Computed values

Calculations on the (10-13) BaGaGe surface in P63/mmc with r2SCAN yield a work function of 3.05 eV.
With r2SCANh, we obtain for Sr24ZrGe7O40 in Imm2 a formation energy of -2.81 eV/atom.